Calculated properties

trigonal Ta2CrRh9 (P-3m1); optB88-vdW (remark: doubtful: it includes the strain energy of another functional's geometry); ΔE_f: -0.41 eV per atom
rhombohedral Ga5PN3Sb (R3m); PBEsol; ΔE_f: -0.19 eV per atom
tetragonal Cs2PtF4Cl2 (I4/mmm); PBEsol; ΔE_f: -1.90 eV per atom
trigonal ZrSn2S5Se (P3m1); r2SCAN+D3(BJ); ΔE_f: -0.97 eV per atom
cubic YbPdAg4 (F-43m); PBEsol; ΔE_f: -0.19 eV per atom
orthorhombic Na4CuI5 (Immm); SCAN (remark: doubtful: it includes the strain energy of another functional's geometry); ΔE_f: -1.25 eV per atom
triclinic Mg2SiGeP3Bi (P1); LDA (remark: doubtful: it includes the strain energy of another functional's geometry); ΔE_f: -0.21 eV per atom
Hf2GaO (R3m); MACE-MPA-0 (machine-learned potential) (remark: doubtful: it relaxed to a cell whose proportions differ from the given one's by over 8%); ΔE_f: -1.38 eV per atom